DFT (PBEsol) predicts that rhombohedral NbKO3 (+1.5% shear strain between [11-20] and [1-100]) has an energy relative to the unstrained structure of 0.641 meV/atom and a τ of 1.070 GPa.

PBEsol+D3(BJ) predicts that Li2O (P42/mnm) (-0.75% uniaxial strain along [100]) has an energy relative to the unstrained structure of -0.016 meV/atom and a uniaxial normal stress (compression negative) of -0.009 GPa.

MACE-MPA-0 (machine-learned potential) gives Zn3BeTe4 (P-43m, cubic) (+1.5% biaxial strain in the (001) plane) an energy relative to the unstrained structure of 2.443 meV/atom and a mean in-plane stress σ_∥ (positive = tensile) of 0.926 GPa.

DFT (PBEsol) gives CuIn2AsSe2 (I-4m2) (+3% biaxial strain in the (001) plane) an energy relative to the unstrained structure of 8.649 meV/atom and a mean in-plane stress σ_∥ (positive = tensile) of 1.808 GPa.

DFT (r2SCAN) gives MgCu2SiS4 (I-42m) (+2.25% biaxial strain in the (001) plane) an energy relative to the unstrained structure of 5.606 meV/atom and a mean in-plane stress σ_∥ (positive = tensile) of 2.122 GPa.

DFT (r2SCAN) predicts that Zn2MgBeS4 (P-42m, tetragonal) (-0.5% biaxial strain in the (100) plane) has an energy relative to the unstrained structure of 0.293 meV/atom and a mean in-plane stress σ_∥ (positive = tensile) of -0.502 GPa.

DFT (PBEsol) gives AgC2N3 (Pnma, orthorhombic) (-3% uniaxial strain along [001]) an energy relative to the unstrained structure of 0.342 meV/atom and a uniaxial normal stress (compression negative) of -0.255 GPa.

DFT (r2SCAN) gives Al2GaNP2 (P3m1, trigonal) (-1% biaxial strain in the (0001) plane) an energy relative to the unstrained structure of 2.488 meV/atom and a mean in-plane stress σ_∥ (positive = tensile) of -2.329 GPa.

DFT (PBEsol) gives AlSc2YN4 (R-3m, rhombohedral) (+1.6% biaxial strain in the (10-10) plane, other dimensions held) an energy relative to the unstrained structure of 8.705 meV/atom and a mean in-plane stress σ_∥ (positive = tensile) of 7.495 GPa.

SevenNet-0 (machine-learned potential) predicts that CsRb3K2As2 (P3m1) (+2% uniaxial strain along [0001], other dimensions held) has an energy relative to the unstrained structure of 0.776 meV/atom and a uniaxial normal stress (compression negative) of 0.269 GPa.

Stillinger-Weber (force field) gives wurtzite CdS (P6_3mc, hexagonal) (+0.75% shear strain between [0001] and [1-100]) an energy relative to the unstrained structure of 0.170 meV/atom and a τ of 0.296 GPa.

SevenNet-0 (machine-learned potential) gives Ni4RhTa (F-43m, cubic) (-0.75% biaxial strain in the (001) plane) an energy relative to the unstrained structure of 1.001 meV/atom and a mean in-plane stress σ_∥ (positive = tensile) of -1.766 GPa.

PBEsol+D3(BJ) predicts that SnAgSb (F-43m, cubic) (+1.5% uniaxial strain along [001]) has an energy relative to the unstrained structure of 0.559 meV/atom and a uniaxial normal stress (compression negative) of 0.674 GPa.

DFT (PBEsol) gives Ga5AlP4Sb2 (Pmm2) (+1.5% biaxial strain in the (001) plane, other dimensions held) an energy relative to the unstrained structure of 5.025 meV/atom and a mean in-plane stress σ_∥ (positive = tensile) of 2.286 GPa.

BEEF-vdW predicts that HRhS2 (Pmn2_1, orthorhombic) (-1% biaxial strain in the (010) plane) has an energy relative to the unstrained structure of 1.728 meV/atom and a mean in-plane stress σ_∥ (positive = tensile) of -1.539 GPa.

DFT (LDA) predicts that WZ GaAs (+3% biaxial strain in the (11-20) plane) has an energy relative to the unstrained structure of 19.03 meV/atom and a mean in-plane stress σ_∥ (positive = tensile) of 4.369 GPa.